First-principles data

HfTiSnSe₃S₃ (No. 8)
functional: GAM
hole mass (harmonic mean over directions): 0.397 m_e